First-principles data

WMn2Si [P4/mmm], Ge substituting for Si, 1 in 8
functional: MS-B86bl
remark: doubtful: the moment doesn't fit the electron count, so bands are partly filled on this k-mesh
total spin moment ms of the cell: 0.612 μB
max. atomic spin moment ms: 0.049 μB